Calculated properties

1. amorphous Si3N4 with 4.3 NH2 and 4.3 NH per nm², reaction N-H* + HfCp(NMe2)3 → N-Hf(C5H5)(NMe2)2* + HNMe2 (HfCp(NMe2)3 = (cyclopentadienyl)tris(dimethylamido)hafnium) at a full inhibitor layer of 2,2,6,6-tetramethyl-3,5-heptanedione (enol) (bound by Hthd + NH2* → C11H19O2* + NH3; 1.7 per nm²), 1.16 nm² cell: HSE06-D3(BJ)//r2SCAN+rVV10 (remark: not checked against measurements; from a constrained structure, not a true saddle; its edge-sharing tetrahedra may be unusually reactive; one patch of a glass that a learned potential made; the slab has a lower form) E_TS relative to the separated reactants 6.61 eV, E_TS − E_IS, with the adsorbed state as initial state (IS) 7.36 eV, ΔE_TS = E_TS(with inhibitor) − E_TS(without inhibitor), best site on each surface 7.20 eV
2. clean (0001) surface of ruthenium, reaction HfCp(NMe2)3 → C11H22HfN3* + H* (by C-H scission; HfCp(NMe2)3 = (cyclopentadienyl)tris(dimethylamido)hafnium) at a full inhibitor layer of hexanethiol (bound by HexSH → C6H13S* + ½ H2; 5.7 per nm²), less one molecule per cell,, 1.57 nm² cell: r2SCAN+rVV10 (remark: not checked against measurements; from a constrained structure, not a true saddle) E_TS relative to the separated reactants 4.10 eV, E_TS − E_IS, with the adsorbed state as initial state (IS) 4.82 eV, ΔE_TS = E_TS(with inhibitor) − E_TS(without inhibitor), best site on each surface 7.15 eV
3. Mo(110), with half a layer of O in threefold hollows (2×1), reaction RuO4 → RuO3* + O*, 1.12 nm² cell: r2SCAN+rVV10 (remark: this method missed its lab check on barriers; a higher saddle may lie on the way; other bonds change too) E_TS relative to the separated reactants -6.77 eV
4. a-HfO2 (6.7 OH/nm²), reaction [C2H3O2]* + HfCp(NMe2)3 → NMe2* + [C2H3O2]Hf(C5H5)(NMe2)2* (HfCp(NMe2)3 = (cyclopentadienyl)tris(dimethylamido)hafnium) at a full inhibitor layer of acetic acid (bound by AcOH + OH* → C2H3O2* + H2O; 6.7 per nm²), less one molecule per cell,, 1.19 nm² cell: optB88-vdW//r2SCAN+rVV10 (remark: not checked against measurements; one patch of a glass that a learned potential made) E_TS relative to the separated reactants 1.59 eV, E_TS − E_IS, with the adsorbed state as initial state (IS) 2.60 eV, reaction energy to the adsorbed products, relative to the separated reactants 0.99 eV
5. amorphous SiO2 with 4.1 OH per nm², reaction O-H* + TiCl4 → O-TiCl3* + HCl at a full inhibitor layer of bis(dimethylamino)dimethylsilane (bound by SiMe2(NMe2)2 + H* → SiC4H12N* + C2H7N; 2.1 per nm²), less one molecule per cell,, 1.45 nm² cell: r2SCAN+rVV10 (remark: not checked against measurements; a higher saddle may lie on the way; an unconfirmed saddle; one patch of a glass that a learned potential made; the reference layer relaxed to a lower form; the slab has a lower form) E_TS relative to the separated reactants -0.03 eV, E_TS − E_IS, with the adsorbed state as initial state (IS) 0.53 eV
6. clean (100) surface of TiN, reaction Ru(PhEt)(Et-chd) → Ru(PhEt)* + Et-chd* (Ru(PhEt)(Et-chd) = (1-ethyl-1,4-cyclohexadiene)(ethylbenzene)ruthenium) at a full inhibitor layer of butylphosphonic acid (bound by BuPO3H2 → PC4H10O3* + ½ H2; 5.6 per nm²), less one molecule per cell,, 1.78 nm² cell: optB88-vdW//r2SCAN+rVV10 (remark: not checked against measurements; a surface atom is drawn up, over an unknown barrier; from a constrained structure, not a true saddle; its electronic state is in doubt) E_TS relative to the separated reactants 7.74 eV, E_TS − E_IS, with the adsorbed state as initial state (IS) 8.52 eV, ΔE_TS = E_TS(with inhibitor) − E_TS(without inhibitor), best site on each surface 7.76 eV
7. organosilicate glass (SiCOH) with CH2 as a quarter of its bridges (modelled as Si32C16O48H32), reaction Si-O + HF → Si-F + H-O of one molecule with one Si-O bond, at one 1.63 Å bond picked for a low transition state, with the attacked Si bonded to 3 O and 1 C, and the leaving O to 2 Si at an angle of 138° to the bond: r2SCAN on r2SCAN+rVV10 geometries (remark: barely checked against measurements; the glass is a bond-switching model; probably about 0.2 eV too low, to judge by coupled cluster on molecules; the highest of 2 saddles) E(TS) − E(free molecule) − E(empty glass) 0.52 eV, activation energy E_a from the lowest-energy pre-reaction state at the bond 0.90 eV
8. phosphosilicate glass with one P to eight Si (modelled as Si32P4O74), reaction Si-O + NH3 → Si-NH2 + H-O of one molecule with one Si-O bond, at one 1.65 Å bond picked for a low transition state, with the attacked Si bonded to 4 O, and the leaving O to 1 P and 1 Si at an angle of 153° to the bond: r2SCAN+rVV10 (remark: barely checked against measurements; the glass is a bond-switching model; probably about 0.2 eV too low, to judge by coupled cluster on molecules; the highest of 2 saddles) E(TS) − E(free molecule) − E(empty glass) 0.43 eV, activation energy E_a from the lowest-energy pre-reaction state at the bond 1.04 eV
9. clean (110) surface of tungsten, reaction HfCp(NMe2)3 → C11H22HfN3* + H* (by C-H scission; HfCp(NMe2)3 = (cyclopentadienyl)tris(dimethylamido)hafnium) at a full inhibitor layer of aniline (bound by aniline → C6H6N* + ½ H2; 2.0 per nm²), 1.48 nm² cell: optB88-vdW//r2SCAN+rVV10 (remark: not checked against measurements) E_TS relative to the separated reactants -0.43 eV, ΔE_TS = E_TS(with inhibitor) − E_TS(without inhibitor), best site on each surface 2.09 eV, reaction energy to the adsorbed products, relative to the separated reactants -1.12 eV
10. borophosphosilicate glass with three B and two P to 14 Si (modelled as Si28B6P4O75), reaction Si-O + H2 → Si-H + H-O of one molecule with one Si-O bond, at one 1.62 Å bond picked for a low product, with the attacked Si bonded to 4 O, and the leaving O to 1 B and 1 Si at an angle of 121° to the bond: PBE0-D3(BJ) on r2SCAN+rVV10 geometries (remark: barely checked against measurements; the glass is a bond-switching model; other bonds change too; probably about 0.2 eV too low, to judge by coupled cluster on molecules; includes a lasting rearrangement of the glass) E(TS) − E(free molecule) − E(empty glass) 2.23 eV
11. Cu2O(100) with 5.6 bridging OH/nm² (model of native copper oxide), reaction O-[C4H12NSi]* + HfCl4 → O-HfCl3* + [C4H12NSi]Cl at a full inhibitor layer of bis(dimethylamino)dimethylsilane (bound by SiMe2(NMe2)2 + H* → SiC4H12N* + C2H7N; 1.4 per nm²), 1.43 nm² cell: r2SCAN+rVV10 (remark: not checked against measurements) E_TS relative to the separated reactants 0.33 eV, E_TS − E_IS, with the adsorbed state as initial state (IS) 2.11 eV, reaction energy to the adsorbed products, relative to the separated reactants -1.13 eV, ΔE_r for non-interacting reactants going to non-interacting products -0.27 eV
12. amorphous TiO2 with 4.1 OH per nm², reaction O-[C6H11]* + MoO2Cl2 → O-MoOCl2(O[C6H11])* at a full inhibitor layer of 3-hexyne (bound by hexyne + H* → C6H11*; 2.7 per nm²), 1.46 nm² cell: HSE06-D3(BJ)//r2SCAN+rVV10 (remark: not checked against measurements; an unconfirmed saddle; one patch of a glass that a learned potential made) E_TS relative to the separated reactants 0.26 eV, E_TS − E_IS, with the adsorbed state as initial state (IS) 1.07 eV
13. a-Al2O3 (7.2 OH/nm²), reaction SiMe2(nOct)(NMe2) → SiMe2(nOct)* + NMe2* (SiMe2(nOct)(NMe2) = (dimethylamino)dimethyl(octyl)silane), 2.22 nm² cell: r2SCAN+rVV10 (remark: this method missed its lab check on barriers; a lower path may exist; one patch of a glass that a learned potential made; the slab has a lower form) E_TS relative to the separated reactants 0.48 eV
14. bare Cu(111), reaction HfCp(NMe2)3 → C11H22HfN3* + H* (by C-H scission; HfCp(NMe2)3 = (cyclopentadienyl)tris(dimethylamido)hafnium) at a full inhibitor layer of iodoethane (bound by EtI → C2H5* + I*; 2.7 per nm²), less one molecule per cell,, 1.48 nm² cell: r2SCAN+rVV10 (remark: not checked against measurements) E_TS relative to the separated reactants -0.43 eV, E_TS − E_IS, with the adsorbed state as initial state (IS) 0.76 eV, ΔE_TS = E_TS(with inhibitor) − E_TS(without inhibitor), best site on each surface 0.22 eV
15. amorphous Ta2O5 with 4.7 OH per nm², reaction [C5H13O2Si]* + Ru(tmm)(CO)3 → [C5H13O2Si]Ru(tmm)(CO)2* + CO (Ru(tmm)(CO)3 = tricarbonyl(trimethylenemethane)ruthenium) at a full inhibitor layer of trimethoxy(propyl)silane (bound by Si(nPr)(OMe)3 + H* → SiC5H13O2* + CH4O; 1.6 per nm²), less one molecule per cell,, 1.27 nm² cell: HSE06-D3(BJ)//r2SCAN+rVV10 (remark: not checked against measurements; an unconfirmed saddle; one patch of a glass that a learned potential made; the slab has a lower form) E_TS relative to the separated reactants 1.34 eV, E_TS − E_IS, with the adsorbed state as initial state (IS) 2.13 eV